First-principles data

Q: What does RPBE//r2SCAN+rVV10 give for the reaction Hf(acnac)2* + F* + Hacnac(g) → Hf(acnac)3* + HF(g) (acnac = 4-iminopent-2-en-2-olate) at a top Hf atom (originally bonded to 6 F; already out on the surface, 6.3 Å from its lattice site) on fluorinated monoclinic HfO2(-111), with 18.3 F per nm² (in a rebuilt form of the surface, 1.31 nm² cell) (remark: not checked against measurements; crowded by its periodic images; includes a rearrangement of the surface; the surface has many rebuilt forms, and lower ones may exist; the surface is metastable, as it has a lower form)?
A: The reaction energy of the ligand's uptake is 1.88 eV.

Task: estimate the r2SCAN+rVV10 on rescaled r2SCAN geometries result for P bound to the Ta vacancy in TaN (tantalum mononitride) (P6̄m2, no. 187) (P coordination: 2 N, incl. E_f(V_Ta) vs. elemental Ta, P source: P2 gas) (remark: not checked against measurements).
Answer: solution energy (without zero-point energy) 4.25 eV and solution energy (with zero-point energy from r2SCAN) 4.27 eV

Task: estimate the HSE06 + one-dimensional multiphonon theory result for substitutional N paired with an interstitial Ni atom in Si (elemental silicon) (net magnetization 1 μB (q = 0), 0 μB (q = -1)) (remark: from an extrapolated curve; other routes probably dominate; such values missed their lab check badly, and real capture can be far faster).
Answer: direct multiphonon capture cross-section at 300 K (hole capture at charge -1) 1e-16 cm², direct multiphonon capture cross-section at 150 K (hole capture at charge -1) 4.9e-18 cm², direct multiphonon capture cross-section at 450 K (hole capture at charge -1) 6.2e-16 cm², direct multiphonon capture coefficient at 300 K (hole capture at charge -1) 1.6e-09 cm³/s and activation energy of the capture cross-section near 300 K (hole capture at charge -1) 0.12 eV

Task: estimate the RPBE//rev-vdW-DF2 result for HCOOH(ads) → COOH(ads) + H(ads) on Rh(211) with 1.7 nm⁻² of preadsorbed hexafluoroacetylacetonate (1.78 nm² cell, hfac: hexafluoroacetylacetonate) (remark: the layer has a lower arrangement that the search missed; the search may have missed a lower arrangement of the layer; the saddle is mainly another motion than the bond's breaking; the clean surface's cell may differ in width).
Answer: energy of the transition state less that on the clean surface, both relative to the gas 0.45 eV

Task: estimate the LAK on r2SCAN geometries result for a Ga atom (neighbours O at 1.83, 1.87, 1.88 and 1.88 Å; nearest metal In at 3.07 Å; 2.28 Å from the defect) at an O vacancy (charge +2; the missing O was bonded to 2 In and 2 Ga; nearest metals Ga at 2.3 Å, Ga at 2.3 Å, In at 2.4 Å, In at 2.4 Å and In at 3.6 Å) in amorphous In-Ga oxide (In:Ga = 2:1) (remark: such values missed their lab check; a learned potential made the glass; the sign means little, as η is near 1).
Answer: quadrupole coupling C_Q of ⁷¹Ga 18.6 MHz and field-gradient asymmetry η 0.93

Task: estimate the r2SCAN result for an O atom (bonded to 3 In and 1 Ga; 2.31 Å from the defect) at interstitial H (charge +1; as a hydroxyl; nearest metals Ga at 2.4 Å, In at 2.5 Å, In at 2.8 Å, In at 2.9 Å and In at 3.0 Å) in a-In–Ga–Zn–O with cation ratio In:Ga:Zn = 3:2:1 (remark: not checked against measurements; a learned potential made the glass; without the cell's charged background, about 0.2 eV higher per unit of positive charge; with the core hole its sign may differ).
Answer: initial-state O 1s binding-energy shift (relative to its element's mean in the defect-free film) 0.50 eV and initial-state O 1s binding-energy shift (relative to the same atom without the defect) 0.14 eV

Q: What does TASK on r2SCAN geometries give for Tl-substituted GaAs (F-43m, Ga-site dopant fraction 6.25%, dopant concentration 1.4×10²¹ cm⁻³) (regularly spaced neutral dopants, constrained to the pristine r2SCAN cell, no SO coupling) (remark: the same calculation in HSE06 missed its lab check)?
A: The computed change in the band gap on doping (between the host-like band edges) is -0.107 eV.

Task: estimate the r2SCAN-D4//ωB97X-D3(BJ) result for gaseous VO (name: vanadium monoxide).
Answer: adiabatic electron affinity 0.85 eV

Q: What does LAK on r2SCAN geometries give for BP (F-43m) with Sn on 3.12% of the B sites (1.3×10²¹ cm⁻³) (periodic array of neutral dopants, at the undoped r2SCAN lattice, no spin-orbit coupling) (remark: the same calculation in HSE06 missed its lab check)?
A: The computed change in the band gap on doping (between the host-like band edges) is -0.163 eV.

Q: What does PBEsol on rescaled RPBE geometries give for Ar trapped at a vacancy in Co (Fm-3m) (ferromagnetic, Ar next to 12 Co) (remark: not checked against measurements; the small cell strains the interstitial, raising its energy)?
A: The binding energy of interstitial Ar to the vacancy (positive if they attract, without zero-point energy) is 5.23 eV and the binding energy of interstitial Ar to the vacancy (positive if they attract, with zero-point energy from RPBE) is 5.27 eV.

Task: estimate the PW6B95-D3(BJ)//ωB97X-D3(BJ) result for the protolytic ligand substitution of RuF₅(g) with HN(CH₃)₂(g) that produces Ru(N(CH₃)₂)F₄(g) and releases HF(g) (remark: the same calculation in ωB97M-V missed its lab check on transition metals' reaction enthalpies).
Answer: reaction enthalpy at 298 K -157.1 kJ/mol

Q: What does PBEsol give for the band of the antisymmetric N-C stretch of CH3 bonded to N (mixed with the rock of CH3 bonded to N; the lower in wavenumber of 2 such; one mode per cell) at the reacting site before the step NMe2* + H* → HNMe2 (earlier: HNMe2 dissociates at a bond to H) on clean (111) surface of iridium (lateral cell size 1.0 nm²) (remark: such values missed their lab check in r2SCAN+rVV10)?
A: The harmonic wavenumber is 987 cm-1.

Task: estimate the r2SCAN on HSE06 geometries result for Mg on the Si site paired with antisite Si on the C sublattice in 4H-carborundum (P6₃mc, no. 186) (4H polytype, charge -1, spin 1/2, on the quasi-cubic site of C and the quasi-cubic site of Si, about C3v symmetry, nucleus: C with 4 Si at 1.92 to 1.95 Å and 1 Mg at 2.41 Å, 4.82 Å from the atom with the most spin) (remark: in a test radical the isotropic part was over 25% off the all-electron value).
Answer: isotropic ¹³C hyperfine coupling a 22.6 MHz and axial ¹³C hyperfine coupling b (A∥ = a + 2b) 0.31 MHz

Q: What does r2SCAN give for Ca on the Ga site paired with an O vacancy in beta-gallia (C2/m, no. 12) (charge +1, on the Ga site with 4 O at 1.84 to 1.87 Å, the O site with 3 Ga at 1.84 to 1.94 Å and the Ga site with 6 O at 1.94 to 2.07 Å, atom: Ga with 5 O at 1.83 to 2.31 Å, part of the defect)?
A: The Bader charge of Ga (ground state) is 1.92 e.

Q: What does HSE06 ΔSCF on r2SCAN+rVV10 geometries give for a surface Hf atom (bonded to 5 O, and to O of the adsorbate; 1.7 Å below the adsorbate-free surface's top heavy atom) beside reacted acetic acid (split into C2H3O2 (on Hf) and H (on O)) on bare non-crystalline HfO₂ (surface concentration Γ = 0.84 nm⁻²) (remark: its lab check passed, but had no case like this; one small patch, and a learned potential made the glass; its calibration, in a metal, may not carry over; other products may be lower; less sure for a transition metal in a compound)?
A: The core-level Hf 4f7/2 binding energy (from the vacuum level of the adsorbate-free surface, calibrated to one measured line) is 22.04 eV.

Task: estimate the HSE06 on r2SCAN geometries result for a Zn atom (neighbours O at 1.95, 2.01 and 2.02 Å; H at 1.68 Å; nearest metal Zn at 2.67 Å; 1.68 Å from the defect) at interstitial H (charge -1; as H on metal; nearest metals Zn at 1.7 Å, Zn at 1.9 Å, Zn at 2.5 Å, Zn at 2.8 Å and Zn at 3.1 Å) in amorphous In-Ga-Zn oxide (In:Ga:Zn = 2:1:3) (remark: such values missed their lab check; a learned potential made the glass; usually not the lowest form at this charge; includes a lasting rearrangement of the glass).
Answer: quadrupole coupling C_Q of ⁶⁷Zn 17.8 MHz and field-gradient asymmetry η 0.53

Task: estimate the r2SCAN result for Au on the Dy site in Dy₂O₃ (dysprosium(III) oxide) (Ia3̄, no. 206) (Wyckoff position 24d, coordinated by 6 O at an average distance of 2.28 Å).
Answer: Bader charge of the Au atom (defect charge +2) 1.58 e, Bader charge of the Au atom (defect charge 0) 1.12 e, Bader charge of the Au atom (defect charge -2) 0.31 e and Bader charge of the Au atom (defect charge -4) -0.67 e

Task: estimate the HSE06 result for B substituting for Si near the interface of SiO₂ on Si₃N₄ (a-SiO₂ side, 0.8 Å from interface 2, local coordination 1 N + 3 O) (remark: one site in one model).
Answer: net spin moment (charge state 0) 1 μB, length of the B atom's shortest bond, to O (charge state 0) 1.427 Å, intrinsic atomic orbital (IAO) charge of the B atom (charge state 0) 0.61 e and largest Hirshfeld spin of one atom, on N (charge state 0) 0.61 μB

Q: What does ωB97M-V/SMD//B3LYP-D4 with 12 explicit outer waters give for the aqueous species Co(C₂H₈N₂)(OH)(H₂O)₃²⁺ (octahedral, singlet, ligand bound by 2 amine N; ligand, in any protonation state: ethylenediamine)?
A: The total intrinsic atomic orbital charge on the outer waters is 0.33 e.

Q: What does RPBE on rescaled r2SCAN geometries give for a free-standing 0.81 nm diameter [2-1-10] nanowire of Ta2N (P-3m1) (12 atoms per repeat, as Ta8N4) (remark: this method missed its lab check on elements' work functions)?
A: The work function is 4.07 eV.

Task: estimate the r2SCAN+rVV10 result for a B atom (in BClHO; bonded to O and Cl, and to O of the surface) of the adsorbed product of the step O-BCl2* + H2O → O-BCl(OH)* + HCl (earlier: BCl3 binds at O-H and loses Cl as HCl) on a-InGaZnO₄ with OH coverage of 6.9 nm⁻² (surface concentration Γ = 0.86 nm⁻²) (remark: one small patch, and a learned potential made the glass; the surface is metastable, as it has a lower form; the product may have lower forms).
Answer: bond length B-O 1.36 Å, bond length B-Cl 1.83 Å, bond length B-O (to the surface) 1.33 Å and height above the adsorbate-free surface's top heavy atom 0.2 Å

Task: estimate the LAK on r2SCAN geometries result for an In atom (bonded to 6 O; 3.60 Å from the defect) at interstitial H (charge -1; as H on metal; nearest metals Zn at 1.7 Å, In at 1.8 Å, In at 2.8 Å, In at 2.8 Å and Ga at 3.4 Å) in a-In–Ga–Zn–O with cation ratio In:Ga:Zn = 3:1:2 (remark: such values missed their lab check, which had only other elements; a learned potential made the glass; usually not the lowest form at this charge; the sign means little, as η is near 1).
Answer: quadrupole coupling C_Q of ¹¹⁵In -189 MHz

Q: What does PBEsol on r2SCAN geometries give for vacancy-assisted Ga migration in ScAl (Pm3̄m, no. 221) (starting from Ga_Sc + V_Sc, lowest-energy pair with Ga moved to the Al site) (remark: not checked against measurements; the host rearranges differently round the pair and the lone vacancy)?
A: The solute-vacancy binding energy (positive if they attract) is 0.41 eV.

Task: estimate the PBEsol on HSE06 geometries result for La on Hf's site next to La on Hf's site in HfSiO4 (I41/amd) (charge -1, spin 1/2, about C2h symmetry, nucleus: O with 1 Si at 1.60 Å, 1 Hf at 2.09 Å and 1 La at 2.50 Å, 2.47 Å from the atom with the most spin, mean of 2 alike).
Answer: isotropic ¹⁷O hyperfine coupling a -3.82 MHz, axial ¹⁷O hyperfine coupling b (A∥ = a + 2b) -16.1 MHz and net spin on the atom (in its Voronoi cell) 0.100 electrons